First-principles data

Compound	Symmetry	System	Method	Remark	Substitution energy E$_{sub}$ [eV]
barium strontium sulfide Ba$_{2}$SrS$_{3}$	P-3m1, no. 164	Y$_{\mathrm{Ba}}$, 1 in every 18 substituted	vdW-DF2	doubtful: it includes the strain energy of another functional's geometry	0.95